Calculated properties

When Mn_3 adsorbed on 4H-SiC(0001) precovered with 1 ML of H (one atop each topmost Si) (lowest-energy structure found, surface reactions included) is calculated with r2SCAN+rVV10 (remark: it reacts with the surface, and a lower structure may well be missing), the shortest Mn-Mn distance within the cluster is 2.54 Å, the shortest distance to a surface H atom is 1.73 Å, the net Bader charge on the cluster is 2.43 e, the net Hirshfeld spin moment on the cluster is 2.9 μB and the adhesion energy against the free cluster frozen in this shape (positive if bound) is 3.43 eV.